{"compound": "rhombohedral HfNb4C5", "space_group": "R-3m, No. 166", "system": "+1.2% (0001) biaxial strain", "method": "PBE", "out-of-plane strain ε_⊥ for the (0001) orientation [%]": -0.760}
{"compound": "rhombohedral ordered Cd0.5Zn0.5SnO3", "space_group": "R3, No. 146", "system": "-1.6% (0001) biaxial strain", "method": "PBE", "out-of-plane strain ε_⊥ for the (0001) orientation [%]": 1.512}
{"compound": "rhombohedral ordered Ge2Sn0.5Si0.5N4", "space_group": "R3m, No. 160", "system": "+0.5% (0001) biaxial strain", "method": "PBEsol", "out-of-plane strain ε_⊥ for the (0001) orientation [%]": -0.188}
{"compound": "trigonal ordered In0.25Ga0.75Sb", "space_group": "P3m1, No. 156", "system": "-3% (0001) biaxial strain", "method": "PBEsol", "out-of-plane strain ε_⊥ for the (0001) orientation [%]": 1.494}
{"compound": "A-type Gd2O3", "system": "+1% (0001) biaxial strain", "method": "PBEsol", "out-of-plane strain ε_⊥ for the (0001) orientation [%]": -1.176}
{"compound": "trigonal AuCuSn2", "space_group": "P3m1, No. 156", "system": "-1.2% (0001) biaxial strain", "method": "r2SCAN", "out-of-plane strain ε_⊥ for the (0001) orientation [%]": 0.802}
{"compound": "rhombohedral AlB5N6", "space_group": "R32, No. 155", "system": "-1% (0001) biaxial strain", "method": "PBE+D3(BJ)", "out-of-plane strain ε_⊥ for the (0001) orientation [%]": -0.010}
{"compound": "trigonal HfZrTiTe6", "space_group": "P3m1, No. 156", "system": "+1.5% (0001) biaxial strain", "method": "PBE+D3(BJ)", "out-of-plane strain ε_⊥ for the (0001) orientation [%]": -0.752}